gaseous SeMe(NEt2)⁻, doublet, in loosely held pieces, anion of: (diethylamido)(methyl)selenium by ωB97X-D3(BJ) => Hirshfeld charge on the Se atom -0.62 e, Hirshfeld spin population on the Se atom 0.03
gaseous SeCl(NiPr2)⁺, doublet, cation of: chloro(diisopropylamido)selenium by ωB97X-D3(BJ) (remark: the ion is at best metastable) => Hirshfeld charge on the Se atom 0.43 e, Hirshfeld charge on the Cl atom 0.06 e, Hirshfeld charge on the diisopropylamido ligand 0.51 e, Hirshfeld spin population on the Se atom 0.37, Hirshfeld spin population on the Cl atom 0.06, Hirshfeld spin population on the diisopropylamido ligand 0.57